formula & case & theory & remark & result \\
\hline
GaAs(110) + 26.6 O/nm² (adsorbed on the bare surface) & 1.35 nm² surface cell & HSE06//r2SCAN+rVV10 & a rebuilt layer, which a real surface needn't reach; r2SCAN+rVV10 missed its lab check on level shifts & VBM of the upper half of the slab vs. vacuum -5.65 eV; CBM of the slab's upper half vs. vacuum -3.42 eV \\
clean Ru(0001) & band of the C-C stretch of CH bonded to two C and Ru (mixed with the bend of CH bonded to two C and Ru; the 4th highest in wavenumber of 4 such; one mode per cell) at the reacting site after the step C5H5* → C5H4* + H* (earlier: Cp is adsorbed alone), cell area 1.0 nm² & DFT-PBEsol & the product may have lower forms & mean bond length ⟨r⟩ of the stretching bonds 1.480 Å \\
amorphous In-Ga-Zn oxide (In:Ga:Zn = 1:1:4) & O atom (bonded to 1 In and 3 Zn; 3.00 Å from the defect) at an O vacancy holding two H (charge 0; as two H on metals; the missing O was bonded to 2 In and 2 Zn; nearest metals In at 2.0 Å, Zn at 2.1 Å, Zn at 2.2 Å, In at 2.9 Å and Ga at 3.1 Å) & DFT-r2SCAN & such values missed their lab check; a learned potential made the glass & nuclear quadrupole coupling constant C_Q of ¹⁷O 1.96 MHz; EFG asymmetry parameter η 0.77 \\
4H-silicon carbide & gold-on-silicon substitution, 4H polytype, charge +1, spin 1, on the hexagonal site of Si, about Cs symmetry, nucleus: Si with 4 C at 1.86 to 1.88 Å, 1.86 Å from the atom with the most spin, mean of 2 alike & DFT-HSE06 & the ground state is unsure & atomic spin population (Voronoi partitioning) 0.009 electrons; site-projected net spin of s character (PAW sphere) -0.002 electrons; integrated p spin density inside the atomic PAW sphere -0.004 electrons; d-orbital spin population in the atom's PAW sphere 0.007 electrons \\
amorphous In-Ga-O with In:Ga = 2:1 & O atom (neighbours Ga at 1.92 Å (which has 6 O), Ga at 1.97 Å (5 O), In at 2.06 Å (5 O); 2.52 Å from the defect) at an O vacancy (charge 0; the missing O was bonded to 2 In and 1 Ga; nearest metals Ga at 1.5 Å, In at 1.9 Å, In at 2.4 Å, In at 3.2 Å and Ga at 3.3 Å), broadened by 1 eV, energy scale aligned to the experimental peak of ZnO & LAK with a full core hole on r2SCAN geometries & such values missed their lab check; a learned potential made the glass & leading-edge position of the O K-edge XAS at σ_abs = 0.25 Mb 531.92 eV; intensity-weighted mean energy of the O K-edge absorption (528–548 eV) 538.86 eV; O K-edge NEXAFS peak position (1st of 3) 534.4 eV; O K-edge NEXAFS peak energy (2nd peak out of 3) 538.2 eV; oxygen K-edge NEXAFS peak position (3rd peak out of 3) 542.2 eV \\
anatase polymorph of TiO2 doped substitutionally with 1 Er (for Ti) and interstitially with 1 H per 16 formula units & most favorable arrangement found, cell and ions relaxed, space group Pm, axes referred to ideal anatase, a ≤ b & PBEsol on r2SCAN+rVV10 geometries & not checked against measurements & average Born effective charge of O along the a axis -3.07 e; mean Born effective charge Z*_bb of O -3.15 e; mean cc component of the Born effective charge tensor of O -2.76 e; average Born effective charge of H along the a axis 0.50 e; mean Born effective charge Z*_bb of H 0.65 e; mean cc component of the Born effective charge tensor of H 0.40 e \\
a-HfO2/a-In2O3 stack & added F atom (bonded to 2 In at 2.34 to 2.37 Å with an angle of 115°; 6.6 Å into the amorphous In2O3 from the interface) at an O vacancy with added 2 F (charge 0; 5.5 Å into the amorphous In2O3 from the interface) in a stack & PBEsol ΔSCF on HSE06 geometries & atoms' shifts narrowly missed their lab check; one small model of the interface; includes a wider rearrangement of the stack & F 1s core-level binding energy referenced to the a-In2O3 VBM (calibrated against one experimental line) 682.89 eV \\
Al(N(CH3)2)2(iPr-amd) adsorbed on Al/Cu-terminated η2-CuAl(001) (axes b < c < a) & iPr-amd: N,N'-diisopropylacetamidinate & detailed balance with unit sticking on rev-vdW-DF2 & this method missed its lab check on binding energies & log10 of the rate constant for desorption in s⁻¹ at 200 °C -4.2; log10 of the rate constant for desorption in s⁻¹ at 300 °C 0.3; log10 of the rate constant for desorption in s⁻¹ at 400 °C 3.5 \\